Calculated properties

compound	space group	case	theory	remark	result
H_fcc/Ru(0001) at θ_H = 1	-	C atom (in C9H24NO3Si, which has no bond to the surface; bonded to 2 H, C and Si) of reacted (3-aminopropyl)triethoxysilane (turned into C9H24NO3Si (with H from the slab, with no bond to the surface)), θ = 0.63 nm⁻²	r2SCAN ΔSCF on r2SCAN+rVV10 geometries	not checked against measurements; other products may be lower	initial-state part of the C 1s shift (relative to C bonded to 2 H, C and Si in gaseous APTES, after adding the adsorbate-free surface's work function) 1.87 eV
CuAl2	I4/mcm	Sn on Al's site	RPBE	not checked against measurements	formation energy relative to that of Sn's most stable site (extreme Cu-rich limit, where a native defect costs no energy) 0.00 eV; formation energy relative to that of Sn's most stable site (extreme Al-rich limit, where a native defect costs no energy) 0.00 eV; formation energy relative to that of Sn's most stable site (chemical potentials midway between their two extremes) 0.00 eV
SiH₃ + F⁻ channel of DEA to gaseous SiH₃F	-	-	B2GP-PLYP-D3(BJ)//ωB97X-D3(BJ)	not checked against measurements	thermochemical threshold energy at 0 K 3.04 eV
clean Si(111)-2×2 with adatoms	-	band of the antisymmetric deformation of SiH3 bonded to Si (2 modes per cell) at the reacting site after the step Si2H6(g) → Si2H5* + H* (at an adatom and the nearest rest atom (bare Si and bare Si)), cell area 1.5 nm²	rev-vdW-DF2	the product may have lower forms	harmonic wavenumber (intensity-weighted mean) 900 cm-1
bare W(110)	-	MoCl5 adsorbed on a full inhibitor layer of acetylacetone (enol) (bound by Hacac → C5H7O2* + ½ H2; 2.7 per nm²), less one molecule per cell,, 1.48 nm² cell	optB88-vdW//r2SCAN+rVV10	not checked against measurements	molecular adsorption energy (negative if bound) -6.09 eV
the reaction Al(CH3CH(CH2)CH3)2F* → Al(CH3CH(CH2)CH3)F* + CH3CH(CH2)CH3* on Al-terminated Al3Ti(110)	-	-	harmonic transition-state theory on optB88-vdW//rev-vdW-DF2	the same calculation in rev-vdW-DF2 missed its lab check on barriers	log10 of the forward rate constant in s⁻¹ (200 °C) 9.5; log10 of the forward rate constant in s⁻¹ (300 °C) 9.9; log10 of the forward rate constant in s⁻¹ (400 °C) 10.2; log10 of the backward rate constant in s⁻¹ (300 °C, per site at unit coverages) 8.5; log10 of the reaction probability per collision from the gas (300 °C) 0.0
amorphous indium gallium oxide with an atomic In:Ga ratio of 2:1	-	Ga atom (bonded to 4 O; to 5 O without the defect; 2.23 Å from the defect) at an O vacancy (charge +2; the missing O was bonded to 2 In and 2 Ga; nearest metals Ga at 2.2 Å, In at 2.6 Å, In at 2.7 Å, Ga at 2.7 Å and Ga at 3.4 Å)	LAK on r2SCAN geometries	such values missed their lab check; a learned potential made the glass	quadrupole coupling C_Q of ⁷¹Ga 17.5 MHz
splitting of surface-bound SiHOCH(CH₂N(CH₃)₂)(CH₃) into surface-bound SiOCH(CH₂N(CH₃)₂)(CH₃) and one hydrogen adatom on the (111) face of nickel	-	-	RPBE//rev-vdW-DF2	-	activation barrier from the adsorbed reactant 0.05 eV
aqueous complexation of [Co(H₂O)₆]²⁺ by C₄H₁₃N₃ yielding [Co(C₄H₁₃N₃)(H₂O)₃]²⁺ + 3 H₂O	-	ligand, in any protonation state: diethylenetriamine	ωB97M-V/SMD//B3LYP-D4 with 12 explicit outer waters	this method missed its lab check; the method's mean absolute error on like measurements is 1.8 log units	log10 of the binding constant at 25 °C 13.6; standard Gibbs energy of reaction at 25 °C -77.5 kJ/mol
V_O near the a-HfO₂/a-InGaZn₄O₇ interface	-	5.4 Å from interface 1 in a-HfO₂, coordinated by 3 Hf, EF at the a-InGaZn₄O₇ VBM, chemical potential referenced to O₂ molecules	r2SCAN	one site in one model; the defect moves or rebonds away from this site; not converged with the cell's size; a lower structure may be missing; not checked against measurements	formation energy (charge +2) -0.26 eV
gas-phase dissociative ionization e⁻ + HfCp2(OH) → HfCp(OH) + Cp⁺ + 2 e⁻	-	-	PBE0-D3(BJ)//ωB97X-D3(BJ)	not checked against measurements	thermochemical threshold energy at 0 K 12.61 eV
added Cu atom in a-Hf₂Si₂O₅N₂	-	energetically preferred site of each cell, arithmetic mean over cells	r2SCAN+rVV10 on r2SCAN geometries	not checked against measurements; a learned potential made the glass	transition level above valence band (+2/+1) 0.56 eV; transition level above valence band (+1/-1) 2.37 eV
an isolated pair of neutral Co and Nb atoms	-	lowest electronic state found, head-on collision, by centre-of-mass energy	scalar-relativistic LDA	not checked against measurements	distance of closest approach (at 1000 eV) 0.596 Å; distance of closest approach (at 3000 eV) 0.4166 Å
NH₃ on clean AlN(10-10)	-	coverage 1.08 × 10¹⁴ cm⁻², molecular state	ωB97M-V//r2SCAN+rVV10	not checked against measurements	adsorption energy (negative if bound) -1.88 eV
amorphous indium gallium zinc oxide with an atomic ratio of In:Ga:Zn = 3:1:2	-	O atom (neighbours Zn at 1.87 Å (which has 3 O), Zn at 1.97 Å (4 O), In at 2.14 Å (6 O); 3.0 Å from the defect) at an O vacancy (charge +1; the missing O was bonded to 1 In, 1 Ga and 2 Zn; nearest metals Ga at 2.0 Å, Zn at 2.1 Å, Zn at 2.3 Å, In at 2.6 Å and Ga at 3.3 Å)	r2SCAN	not checked against measurements; a learned potential made the glass; this form is never the stable one in HSE06	isotropic ¹⁷O hyperfine coupling -13.0 MHz; principal ¹⁷O hyperfine value (smallest in size) -7.5 MHz; principal ¹⁷O hyperfine value (middle in size) -7.7 MHz; principal ¹⁷O hyperfine value (largest in size) -23.8 MHz
melt-quenched amorphous InGaZnO₄ (quench rate 270 K/ps)	-	O atom (bonded to 2 Ga and 1 Zn; 2.48 Å from the defect) at an O vacancy holding two H (charge 0; as two H on metals; the missing O was bonded to 1 In, 1 Ga and 2 Zn; nearest metals Ga at 1.8 Å, Zn at 2.0 Å, In at 2.2 Å, Zn at 2.3 Å and In at 3.6 Å)	HSE06 on r2SCAN geometries	such values missed their lab check; a learned potential made the glass	quadrupole coupling C_Q of ¹⁷O 6.30 MHz